Simulation summary

We ran BEEF-vdW on the orthorhombic Fe₃Ni₂Pt (100) surface (Pmma) (3.6 Å film) (remark: doubtful: it includes the strain energy of another functional's geometry) and found that its E_surf is 2.15 J m-2.
When the monoclinic Sb₂Ti₈Zn (110) surface (C2/m) (7.8 Å film) is calculated with LDA (remark: doubtful: it includes the strain energy of another functional's geometry), the E_surf is 1.93 J m-2.
When the trigonal La₂Sr (101̄0) surface (P3̄m1) (6.6 Å film) is calculated with SevenNet-0 (machine-learned potential), the E_surf is 0.24 J m-2.
We ran PET-OMat-S (machine-learned potential) on the (100) surface of CaNi2O5 (Pmmn) (8.9 Å film) and found that its E_surf is 0.74 J m-2.
We ran PBEsol on the trigonal Al₄AsPSb₂ (112̄0) surface (P3m1) (4.1 Å film) and found that its E_surf is 0.54 J m-2.
When the cubic Cl₆Cs₂Mn (110) surface (Fm3̄m) (7.2 Å film) is calculated with WC (remark: doubtful: it includes the strain energy of another functional's geometry), the E_surf is 0.13 J m-2.
We ran r2SCAN on the monoclinic MoV₁₀ (100) surface (C2/m) (15.9 Å film) and found that its E_surf is 2.88 J m-2.
We ran HSE06 on the (100) surface of Ta3Mo (C2/m) (9.2 Å film) (remark: doubtful: it includes the strain energy of another functional's geometry) and found that its E_surf is 2.75 J m-2.